The reaction C8H18O3P* + H2 → OctPO3H2 + H* at a full inhibitor layer of octylphosphonic acid (bound by OctPO3H2 + OH* → PC8H18O3* + H2O; 4.1 per nm²) on amorphous SiO2 with 4.1 OH/nm² (at a gas pressure of 10 Pa, in a 1.45 nm² simulation cell) was studied in transition-state theory on rev-vdW-DF2//r2SCAN+rVV10 (remark: r2SCAN+rVV10 missed its lab check on layers' densities and losses; one patch of a glass that a learned potential made; the loss may only thin the layer; the reference surface relaxed to a lower form; the slab has a lower form), where its log10 of the site-normalized net reaction rate in s⁻¹ at 150 °C, with competing channels neglected equals -14.7, its log10 of the site-normalized net reaction rate in s⁻¹ at 250 °C, with competing channels neglected equals -11.3, its log10 of the site-normalized net reaction rate in s⁻¹ at 350 °C, with competing channels neglected equals -9.0 and its log10 of the site-normalized net reaction rate in s⁻¹ at 450 °C, with competing channels neglected equals -7.3.
Tetrakis(ethylmethylamido)hafnium adsorbed on hydroxylated monoclinic HfO2(-111), with 2.3 terminal OH and 2.3 bridging OH per nm² (1.31 nm² cell) was studied in optB88-vdW//r2SCAN+rVV10 (remark: not checked against measurements), where its molecular ΔE_ads (negative for binding) equals -2.26 eV.
Within transition-state theory on rev-vdW-DF2//r2SCAN+rVV10, the reaction HfCp(NMe2)3 → C11H22HfN3* + H* (by C-H scission; HfCp(NMe2)3 = (cyclopentadienyl)tris(dimethylamido)hafnium) at a full inhibitor layer of octylphosphonic acid (bound by OctPO3H2 → PC8H18O3* + ½ H2; 5.4 per nm²) on bare W(110) slab (at a gas pressure of 10 Pa, in a 1.48 nm² simulation cell) (remark: not checked against measurements; a surface atom is drawn up, over an unknown barrier; from a constrained structure, not a true saddle; with estimated vibrations) is found to have a log10 of the rate constant from the adsorbed state in s⁻¹ at 250 °C of -101.3.
The reaction Si3H8 → SiH(SiH3)2* + H* (with one of the surface's OH pulled off it and onto the Si in the product's settled form, so that the unit has no bond to the surface) on amorphous Al2O3 with 7.2 OH/nm² (cell footprint 1.11 nm²) was studied in optB88-vdW//r2SCAN+rVV10 (remark: r2SCAN+rVV10 missed its lab check on barriers; a higher saddle may lie on the way; includes a surface proton's move; one patch of a glass that a learned potential made; the slab has a lower form), where its transition-state energy relative to the adsorbed state equals 1.57 eV.
The reaction Hf(MeCp)2Me2 → Hf(MeCp)Me2* + MeCp* (Hf(MeCp)2Me2 = dimethylbis(methylcyclopentadienyl)hafnium) on bare TiN(100) (1.78 nm² cell) was studied in rev-vdW-DF2//r2SCAN+rVV10 (remark: r2SCAN+rVV10 missed its lab check on barriers), where its transition-state energy relative to the adsorbed state equals 1.40 eV and its apparent barrier (transition state vs. separated reactants) equals 0.42 eV.
Within optB88-vdW//r2SCAN+rVV10, the reaction Hf(OtBu)4 → C16H35HfO4* + H* (by C-H scission, on the surface's metal atoms; Hf(OtBu)4 = tetrakis(tert-butoxo)hafnium) on Ru(0001)-(2×2)-O (0.25 ML, hcp sites) (cell footprint 1.76 nm²) (remark: r2SCAN+rVV10 missed its lab check on barriers) is found to have an apparent barrier (transition state vs. separated reactants) of -1.26 eV.
Within transition-state theory on r2SCAN+rVV10, the reaction [C4H9O3P]H* + Hf(NMe2)4 → [C4H9O3P]Hf(NMe2)3* + HNMe2 (Hf(NMe2)4 = tetrakis(dimethylamido)hafnium) at a full inhibitor layer of butylphosphonic acid (bound by BuPO3H2 → PC4H10O3* + H*; 2.8 per nm²) on wurtzite CoO(0001) with 5.7 bridging OH per nm² (a model of native cobalt oxide) (at a gas pressure of 10 Pa, in a 1.40 nm² simulation cell) (remark: not checked against measurements; a chelated product may be lower; a surface atom is drawn up, over an unknown barrier; an upper limit; with estimated vibrations) is found to have an Ea for desorption of the gaseous product (Arrhenius, 250 °C) of 0.73 eV, a base-10 logarithm of the Arrhenius A factor for release of the gaseous product from the surface, in s⁻¹, at 250 °C of 16.8 and a decadic logarithm of the rate constant for release of the gaseous product from the surface in s⁻¹ at 250 °C of 9.8.
Within r2SCAN+rVV10, the reaction Co(CO)3(NO) → Co(CO)3* + NO* on bare Co(0001) slab (cell footprint 0.84 nm²) is found to have a Co–N separation at the saddle point for the bond that breaks of 2.57 Å and a lower bound on ν_imag of the transition state of 117 cm^-1.
The reaction Ru(EtCp)2 → Ru(EtCp)* + EtCp* (Ru(EtCp)2 = bis(ethylcyclopentadienyl)ruthenium) at a full inhibitor layer of butylsilane (bound by SiH3(nBu) → SiC4H11* + ½ H2; 6.1 per nm²) on bare Cu(111) slab (at a gas pressure of 10 Pa, in a 1.48 nm² simulation cell) was studied in transition-state theory on optB88-vdW//r2SCAN+rVV10 (remark: not checked against measurements; a surface atom is drawn up, over an unknown barrier; from a constrained structure, not a true saddle; its electronic state is in doubt; with estimated vibrations), where its log10 of the rate constant from the adsorbed state in s⁻¹ at 250 °C equals -33.3.
Within transition-state theory on r2SCAN+rVV10, the reaction O-[C3H9Si]* + MoCl5 → O-MoCl4* + [C3H9Si]Cl at a full inhibitor layer of (dimethylamino)trimethylsilane (bound by SiMe3(NMe2) + H* → SiC3H9* + C2H7N; 3.4 per nm²), less one molecule per cell, on OH- and H-passivated Si(100)-(2×1) with one of each on every dimer and the OH groups lined up on a single side of the row (at a gas pressure of 10 Pa, in a 1.18 nm² simulation cell) (remark: not checked against measurements; an electron may have moved between the precursor and the surface; an unconfirmed saddle; its electronic state is in doubt; with estimated vibrations) is found to have a log10 of the site-normalized net reaction rate in s⁻¹ at 250 °C, with competing channels neglected of -11.2, a log10 of the site-normalized net reaction rate in s⁻¹ at 400 °C, with competing channels neglected of -9.0 and a log10 of the site-normalized net reaction rate in s⁻¹ at 550 °C, with competing channels neglected of -7.6.